SG4 run on Pt3W2MoNb6 (#71) (remark: doubtful: the cell and its end members may not have kept one structure) finished: energy of mixing ΔE_mix (reference states: Nb2MoPt and Nb2WPt, both in space group Fm-3m) = -1.045 meV/atom
DFT-PBEsol run on Pt3WMo2Nb6 (#71) (remark: doubtful: the cell and its end members may not have kept one structure) finished: energy of mixing ΔE_mix (reference states: Nb2MoPt and Nb2WPt, both in space group Fm-3m) = -2.152 meV/atom